Simulation summary

| Compound | Case | Method | Remark | E$_t$ − E$_v$ (+1/0), 4H-SiC [eV] | E$_t$ − E$_v$ (0/-1), 4H-SiC [eV] |
|---|---|---|---|---|---|
| C_Si–H complex near the interface between SiO$_2$ and the polar faces of 4H-SiC | 3.8 Å into the 4H-SiC from interface 2, the C face, (000-1), of 4H-SiC against SiO2 | HSE06 | one site in one model; the passivant doesn't stay bonded at the defect; this method missed its lab check | 1.43 | 2.70 |